Simulation summary

2×1-reconstructed (100) face of silicon with one hydrogen atom chemisorbed on every dimer atom, band of the antisymmetric Hf-Cl stretch of Cl bonded to Hf (2 modes per cell) at the reacting site after the step Si-H* + HfCl4 → Si-HfCl3* + HCl, 1.2 nm² per periodic cell; r2SCAN+rVV10 (remark: the product may have lower forms); mean length of the stretching bonds: 2.303 Å; Cartesian force constant between the bond's two atoms (along the bond): 16.1 eV/Å²
formation of the Sn(NH₂)₂⁺/Cl⁻ ion pair in electron collisions with free SnCl(NH₂)₂ molecules; CCSD(T)//ωB97X-D3(BJ) (remark: not checked against measurements); thermochemical threshold energy at 0 K: 7.01 eV
N_O defect in amorphous InGaZnO₄ with a low mass density of 5.24 g cm⁻³, site: O, original coordination: 2 Ga (1.86, 1.90 Å) + 2 Zn (2.03, 2.27 Å), Fermi level: CBM, reference states: ½N₂ and ½O₂; HISS (remark: a learned potential made the glass; not checked against measurements, and a related check on crystals missed; one site in one model); formation energy (charge -1): 3.13 eV
N₂ on a-Al₂O₃ with 7.2 F per nm², coverage 0.90 × 10¹⁴ cm⁻², molecular state; ωB97M-V//r2SCAN+rVV10 (remark: not checked against measurements; one small patch, and a learned potential made the glass; the surface is metastable, as it has a lower form); adsorption energy (negative if bound): -0.37 eV
Ti₂AlC (space group P6₃/mmc), Ag in an interstitial position; r²SCAN; Bader charge of Ag: -2.38 e; magnetic moment of Ag: 0.0 μB; relaxation volume: 15.2 Å³; shortest Ag-Al distance: 2.34 Å; shortest Ag-Ti distance: 2.88 Å
alpha-quartz SiO2 (space group P3221), interstitial H, charge -1, C1 symmetry, local vibrational mode: the 2nd highest of 3, a bend or wag of H across its bond to Si; r²SCAN (remark: may lie within the host's longitudinal optical band); harmonic wavenumber: 1290 cm-1; harmonic wavenumber (¹⁸O in place of ¹⁶O at a nearby O): 1280 cm-1
atomic O on the W(110) surface, 1.8 O atoms/nm², most stable site; rev-vdW-DF2; largest displacement of a host atom: 0.10 Å; strain energy of the host lattice: 0.13 eV
the aqueous conversion of [Co(NH3)(OH)(H2O)4]²⁺ (octahedral, singlet) to [Co(NH3)(OH)(H2O)4]²⁺ (octahedral, quintet); PBE0-D3(BJ)/SMD//B3LYP-D4 with no outer waters (remark: not checked against measurements); standard Gibbs energy change at 25 °C: -7.8 kJ/mol